Simulation summary

compound	symmetry	theory	result
ordered Mg0.2Zn0.8Se0.4S0.2Te0.4	Cm	DFT (PBEsol)	volume 24.6 Å³/atom
Bi2SSeCl2	Cm	HSE06+D3(BJ)	computed band gap 2.00 eV